First-principles data

According to r2SCAN, the (100) surface of ordered PdTeSe<sub>0.5</sub>S<sub>0.5</sub> (P2<sub>1</sub>) (12.2-Å-thick slab) has a work function Φ of 4.93 eV.
According to TPSS, NbRbCsCl<sub>4</sub>Br<sub>2</sub> (I-4m2) (remark: doubtful: it includes the strain energy of another functional's geometry) has a formation enthalpy of -1.56 eV/atom.
According to r2SCAN, a neutral In monovacancy in InMn<sub>4</sub>Nb (F-43m) (24-atom supercell, elemental reference states) has an E<sub>form</sub> of 3.12 eV.
According to HSE06, S substituting for N (site 2 of 5) in CsSrN9 (C2/c) (1 in 36) has a substitution energy E<sub>sub</sub> of 0.72 eV.
At the PBEsol level, a neutral Ru monovacancy in RuK<sub>2</sub>F<sub>2</sub>Cl<sub>4</sub> (C2/m) (36 atoms per supercell) shows a total spin moment per cell of 6 Bohr magnetons and a highest spin magnetic moment among all atomic sites of 1.445 Bohr magnetons.
According to MACE-MPA-0+D3(BJ) (machine-learned potential), the (100) surface of ordered InAs<sub>0.2</sub>Sb<sub>0.8</sub> (I-4) (15.2-Å-thick slab) has a surface energy γ of 0.67 J m-2.
At the r2SCAN level, a neutral P vacancy (site 3 of 3) in Ga8NP7 (R3) (32-atom cell, from the pure elements) shows an E<sub>form</sub> of 1.84 eV.
According to HISS, the (100) surface of NaMg2InSe4 (I-42m) (9.4 Å film) has a theoretical E<sub>g</sub>^dir of 2.590 eV.
At the PBEsol level, Ga on the Hg site (site 1 of 2) in ordered Cd<sub>0.625</sub>Hg<sub>0.375</sub>Te (Fmm2) (1/6 substitution) (remark: doubtful) shows a total spin moment per cell of 0.235 Bohr magnetons and a highest spin magnetic moment among all atomic sites of 0.047 Bohr magnetons.
At the HISS level, Sb substituting for Pt in a sheet of MnPt3O8 (1 in 9) (remark: doubtful: the cell may not be fully relaxed) shows an EA of 6.67 eV.
According to PBEsol, the (0001) surface of La2O3-type uranium sesquinitride (5.7-Å-thick slab) has a net magnetization of 0.60 μB per atom.
At the r2SCAN level, Hg on the Al site in Ti<sub>3</sub>Al (trititanium aluminide) (Pm-3n) (1/8 substitution) shows an a of 5.118 Å, a mean dopant-site bond length (CN = 12) of 2.883 Å and a ΔV<sub>atom</sub>/V<sub>atom</sub> of 0.440 %.
According to r2SCAN, a neutral Fr monovacancy (12-fold site) in IrFr<sub>3</sub>F<sub>6</sub> (Fm-3m) (40-atom supercell, elemental reference states) has an E<sub>form</sub> of 2.89 eV.
According to PET-MAD-S 1.6 (machine-learned potential), Ga<sub>2</sub>ZnBa<sub>8</sub> (C2/m) has a polycrystalline shear modulus in the Voigt-Reuss-Hill approximation of 7.30 GPa, a Young's modulus (Voigt–Reuss–Hill average) of 18.44 GPa, a ν<sub>H</sub> of 0.262, a longitudinal sound speed in the polycrystalline material of 2.237 km/s, a polycrystalline transverse sound velocity of 1.270 km/s and a θ<sub>D</sub>^el of 119.6 K.
At the r2SCAN+SOC level, Au on the Ir site in Ir<sub>2</sub>RuSi<sub>2</sub> (P-3m1) (1/12 substitution) shows a density of states within about 0.4 eV of the Fermi energy of 0.436 states/eV per atom.
According to HSE03+SOC, the (11-20) surface of ZnCd<sub>2</sub>S<sub>2</sub>Te (P3m1) (6.2-Å-thick slab) has an ionization potential (IP) of 5.82 eV.
According to PET-OMat-S (machine-learned potential), Ga<sub>2</sub>Ni<sub>4</sub>TaSc (Amm2) has a volume of 14.1 Å3/atom.
According to HSE06, Ni on the Ru site (next to 8 Ru and 4 Ti) in Ru<sub>6</sub>TaTi (P4/mmm) (1/24 substitution) has a density of states within about 0.4 eV of the Fermi energy of 0.747 states/eV per atom.
According to PBEsol, the (001) surface of Zn<sub>3</sub>Fe<sub>4</sub> (I4/mmm) (10.0-Å-thick slab) has a net magnetization of 1.03 μB per atom.
According to r2SCAN, Mo<sub>13</sub>Ta<sub>3</sub> (Pm-3m) (remark: doubtful) has a density of states within about 0.4 eV of the Fermi energy of 0.439 states/eV per atom, a polycrystalline shear modulus in the Voigt-Reuss-Hill approximation of 118.5 GPa, a Young's modulus (Voigt–Reuss–Hill average) of 308.8 GPa, a C11 of 474.9 GPa, a ν<sub>H</sub> of 0.303 and a longitudinal sound speed in the polycrystalline material of 6.005 km/s.
At the PBEsol level, CaMgMo2O8 (P2) shows a volume of 11.8 Å3/atom.
At the PBEsol level, a (001) film of Tm (about 8 Å thick) (remark: doubtful) shows a work function Φ of 2.72 eV.
According to HSE06, the (11-20) surface of ScYCS (R3m) (5.3-Å-thick slab) has a theoretical band gap of 0.87 eV.
At the r2SCAN level, In substituting for Si in Ta2Si (I4/mcm) (1 in 8) shows a substitution energy E<sub>sub</sub> of 3.38 eV.
According to r2SCAN, a neutral Sn-on-Te antisite (next to 3 Sn) in SnMoTe4 (P-6m2) (24-atom cell, from the pure elements) (remark: doubtful: it includes the strain energy of another functional's geometry) has an E<sub>form</sub> of -0.19 eV.
According to r2SCAN, N on the O site (2-fold site) in hexagonal lithium potassium sulfate (1/24 substitution) has a substitution energy E<sub>sub</sub> of 5.34 eV.
According to HSE06, Cd on the Mg site in AgAuMg<sub>2</sub> (P4/mmm) (1/16 substitution) has a density of states within about 0.4 eV of the Fermi energy of 0.250 states/eV per atom.
At the r2SCAN+SOC level, Zn<sub>3</sub>Be<sub>2</sub>Se<sub>5</sub> (R3m) (remark: doubtful: it includes the strain energy of another functional's geometry) shows a formation enthalpy of -0.84 eV/atom.
According to LDA (VWN), the (110) surface of NbRu2Fe (P4/mmm) (4.4 Å film) (remark: doubtful: it includes the strain energy of another functional's geometry) has a surface energy γ of 2.51 J m-2.
At the PBEsol level, a neutral Ta vacancy in TaNbSn (I4mm) (27-atom cell) shows a density of states within about 0.4 eV of the Fermi energy of 0.614 states/eV per atom.
According to MACE-MPA-0 (machine-learned potential), Hf on the Ba site in Ti<sub>2</sub>LaBaO<sub>6</sub> (P4/mmm) (1/4 substitution) has a substitution energy E<sub>sub</sub> of 4.07 eV.
At the EAM (force field) level, AlNi<sub>4</sub> (Imma) shows a volume of 12.1 Å3/atom.